Computed values

compound & space group & theory & remark & largest {hkl} Wulff area fraction [%] \\
\hline
CaLa3Te4 & Cmmm & r²SCAN+rVV10 & 100% if the elements aren't told apart & 68 \\
Ti5MoN6 & C2/m & r2SCAN & 100% if the elements aren't told apart & 66.5 \\